Ti2Ga (P63/mmc), (10-10) surface, 7.8 Å film | PET-MAD-S 1.6 (machine-learned potential) | surface energy: 2.29 J m⁻²
PtInAl (F-43m, cubic), neutral Al(Pt), relative to the pure elements, supercell of 24 atoms | LDA (remark: doubtful: it includes the strain energy of another functional's geometry) | defect formation enthalpy ΔHf: 1.81 eV
2H-WS2, neutral V(W), 24-atom supercell at +2.4% (0001) epitaxial strain | r2SCAN+D3(BJ) (remark: doubtful: the moment doesn't fit the electron count, so bands are partly filled on this k-mesh) | net spin magnetization integrated over the cell: 1.429 μ_B | max. atomic spin moment ms: 0.114 μ_B
Mg3Sn, film, in (0001) orientation,, around 10 Å in thickness | LDA | workfunction: 3.80 eV
ScF3 (Pm-3m), neutral H interstitial, 32-atom cell, Sc-rich | vdW-DF-cx (remark: doubtful: it includes the strain energy of another functional's geometry) | defect formation enthalpy ΔHf: 2.22 eV
W2Mo(10-10) slab (P-3m1, trigonal), 3.9 Å slab | LDA (remark: doubtful: it includes the strain energy of another functional's geometry) | surface energy: 3.98 J m⁻²
ScInN2, (100) film, about 10 Å thick ({110} on the underlying cubic axes), with Ga for the outermost Sc | PBEsol | workfunction: 4.62 eV
B2NP(11-20) slab (R3m, rhombohedral), 7.3 Å slab | PBEsol | calculated lowest direct bandgap: 0.777 eV
Hf2Sn2S7Te (Cm, monoclinic), Zr(Hf), 1-in-4 replacement | PBEsol | substitution energy E_sub: 0.05 eV
Ta3Nb4VN8 (Cm), neutral Nb vacancy (site 3 of 4), 32-atom cell | r2SCAN | N(E) within ~0.4 eV of EF: 0.215 states/eV per atom
InGaN2(010) slab (Cm, monoclinic), 6.7 Å slab | r2SCAN+D3(BJ)-ATM (remark: doubtful: it includes the strain energy of another functional's geometry) | surface energy: 1.72 J m⁻²
HfZr3O8 (I-42m, tetragonal), neutral V(Zr) (8-fold site), 24-atom supercell | PBEsol | calculated maximum gap around the Fermi energy: 3.784 eV | calculated energy gap between occupied and unoccupied states: 0.000 eV